Simulation summary

1. tetragonal Sc$_2$MoGa$_5$ (I4mm, no. 107): PBEsol+DMFT largest paramagnetic-state d-shell local moment at long times 0.110 μB, highest instantaneous on-site magnetic moment of the d electrons 1.769 μB, quasiparticle mass enhancement 1/Z 1.041
2. tetragonal GdCo$_2$Si$_2$ (P4/mmm, no. 123), at the lattice parameters of GdIr$_2$Si$_2$: PBEsol+DMFT largest paramagnetic-state d-shell local moment at long times 0.291 μB, highest instantaneous on-site magnetic moment of the d electrons 1.419 μB, quasiparticle mass enhancement 1/Z 1.472
3. ScSbNi2O6 (R3): PBEsol+DMFT (remark: not the ground state) largest paramagnetic-state d-shell local moment at long times 1.887 μB, highest instantaneous on-site magnetic moment of the d electrons 1.921 μB
4. 1T-MnSe2 (P-3m1), +0.75% biaxial strain in the (0001) plane: PBEsol+DMFT largest paramagnetic-state d-shell local moment at long times 3.136 μB, highest instantaneous on-site magnetic moment of the d electrons 3.376 μB
5. orthorhombic TiCuZnAl (Pmmm, no. 47): PBEsol+DMFT largest paramagnetic-state d-shell local moment at long times 0.288 μB, highest instantaneous on-site magnetic moment of the d electrons 1.730 μB, quasiparticle mass enhancement 1/Z 1.198
6. orthorhombic dimolybdenum nitride (Pnnm, no. 58): PBEsol+DMFT largest paramagnetic-state d-shell local moment at long times 0.107 μB, highest instantaneous on-site magnetic moment of the d electrons 1.758 μB, quasiparticle mass enhancement 1/Z 1.151
7. D022 VNi$_3$ (I4/mmm, no. 139): PBEsol+DMFT largest paramagnetic-state d-shell local moment at long times 0.257 μB, highest instantaneous on-site magnetic moment of the d electrons 1.909 μB, quasiparticle mass enhancement 1/Z 1.414
8. orthorhombic TiCu$_4$Al (Cmmm, no. 65): PBEsol+DMFT largest paramagnetic-state d-shell local moment at long times 0.155 μB, highest instantaneous on-site magnetic moment of the d electrons 1.662 μB, quasiparticle mass enhancement 1/Z 1.141
9. tetragonal Hf$_2$Co$_4$AgAu (I4/mmm, no. 139): PBEsol+DMFT largest paramagnetic-state d-shell local moment at long times 0.378 μB, highest instantaneous on-site magnetic moment of the d electrons 1.438 μB, quasiparticle mass enhancement 1/Z 1.706
10. cubic TaCo$_2$Al (Fm$\bar{3}$m, no. 225), -0.75% [110] uniaxial strain: PBEsol+DMFT largest paramagnetic-state d-shell local moment at long times 0.492 μB, highest instantaneous on-site magnetic moment of the d electrons 1.456 μB, quasiparticle mass enhancement 1/Z 1.876
11. orthorhombic La$_2$Co$_2$NiPtAs$_4$ (C222, no. 21): PBEsol+DMFT largest paramagnetic-state d-shell local moment at long times 0.718 μB, highest instantaneous on-site magnetic moment of the d electrons 1.496 μB, quasiparticle mass enhancement 1/Z 2.001
12. WMoSn (I4/mmm): PBEsol+DMFT largest paramagnetic-state d-shell local moment at long times 0.061 μB, highest instantaneous on-site magnetic moment of the d electrons 1.732 μB, quasiparticle mass enhancement 1/Z 1.067
13. Hf3VN4 (Pmm2): PBEsol+DMFT largest paramagnetic-state d-shell local moment at long times 0.490 μB, highest instantaneous on-site magnetic moment of the d electrons 1.778 μB, quasiparticle mass enhancement 1/Z 1.344
14. D019 Mn$_3$Ge, +2.4% (11$\bar{2}$0) biaxial strain, out-of-plane dimension fixed: PBEsol+DMFT largest paramagnetic-state d-shell local moment at long times 3.328 μB, highest instantaneous on-site magnetic moment of the d electrons 3.538 μB
15. orthorhombic TaWTi$_2$Si$_4$ (Pmm2, no. 25): PBEsol+DMFT largest paramagnetic-state d-shell local moment at long times 0.124 μB, highest instantaneous on-site magnetic moment of the d electrons 1.653 μB, quasiparticle mass enhancement 1/Z 1.085
16. rhombohedral VGaO$_3$ (R$\bar{3}$, no. 148), at the lattice parameters of VAlO$_3$: PBEsol+DMFT largest paramagnetic-state d-shell local moment at long times 1.904 μB, highest instantaneous on-site magnetic moment of the d electrons 2.134 μB